| crystal | case | method | remark | result |
|---|---|---|---|---|
| amorphous In-Ga-O with In:Ga = 2:1 | In atom (bonded to 6 O; 3.84 Å from the defect) at an O vacancy (charge 0; the missing O was bonded to 2 In and 1 Ga; nearest metals Ga at 1.6 Å, In at 1.9 Å, In at 2.6 Å, Ga at 3.1 Å and In at 3.6 Å) | r2SCAN | such values missed their lab check, which had only other elements; a learned potential made the glass | quadrupole coupling C_Q of ¹¹⁵In -237 MHz; field-gradient asymmetry η 0.72 |
| amorphous 4:1:1 indium-gallium-zinc oxide | In atom (bonded to 6 O at 2.07 to 2.51 Å), defect-free, quenched sample 7 | LAK on r2SCAN geometries | such values missed their lab check, which had only other elements; a learned potential made the glass; the sign means little, as η is near 1 | quadrupole coupling C_Q of ¹¹⁵In 93 MHz |
| amorphous In2O3 | In atom (bonded to 5 O; to 4 O without the defect; 2.87 Å from the defect) at interstitial H (charge -1; as a hydroxyl; nearest metals In at 2.5 Å, In at 2.7 Å, In at 2.8 Å, In at 2.9 Å and In at 2.9 Å) | LAK on r2SCAN geometries | such values missed their lab check, which had only other elements; a learned potential made the glass; it may ionize in a larger cell; metals trap two of the electrons, and in HSE06 such forms are almost never as stable as charge +1; includes a lasting rearrangement of the glass | quadrupole coupling C_Q of ¹¹⁵In 327 MHz |
| amorphous In-Zn-O with In:Zn = 2:1 | In atom (bonded to 6 O at 2.14 to 2.40 Å), defect-free, quenched sample 7 | r2SCAN with semicore states | such values missed their lab check, which had only other elements; a learned potential made the glass | quadrupole coupling C_Q of ¹¹⁵In 189 MHz |
| amorphous In-Zn-O with In:Zn = 1:2 | In atom (bonded to 5 O; to 6 O without the defect; 2.75 Å from the defect) at an O vacancy holding two H (charge +2; as one H on metal and a hydroxyl; the missing O was bonded to 2 In and 2 Zn; nearest metals In at 2.1 Å, Zn at 2.1 Å, Zn at 2.4 Å, In at 2.8 Å and Zn at 3.0 Å) | LAK on r2SCAN geometries | such values missed their lab check, which had only other elements; a learned potential made the glass; the sign means little, as η is near 1 | quadrupole coupling C_Q of ¹¹⁵In -183 MHz |
| amorphous 2:3:1 indium-gallium-zinc oxide | In atom (bonded to 5 O; 3.59 Å from the defect) at interstitial H (charge -1; as H on metal; nearest metals Zn at 1.7 Å, Zn at 2.0 Å, In at 2.4 Å, In at 2.8 Å and Ga at 3.6 Å) | LAK on r2SCAN geometries | such values missed their lab check, which had only other elements; a learned potential made the glass; usually not the lowest form at this charge; includes a lasting rearrangement of the glass | quadrupole coupling C_Q of ¹¹⁵In 198 MHz |
| amorphous 5:1:3 indium-gallium-zinc oxide | In atom (bonded to 6 O at 2.15 to 2.26 Å), defect-free, quenched sample 6 | r2SCAN with semicore states | such values missed their lab check, which had only other elements; a learned potential made the glass; the sign means little, as η is near 1 | quadrupole coupling C_Q of ¹¹⁵In -123 MHz |
| amorphous In-Ga-O with In:Ga = 1:2 | In atom (bonded to 7 O at 2.14 to 2.43 Å), defect-free, quenched sample 3 | r2SCAN with semicore states | such values missed their lab check, which had only other elements; a learned potential made the glass; the sign means little, as η is near 1 | quadrupole coupling C_Q of ¹¹⁵In -118 MHz |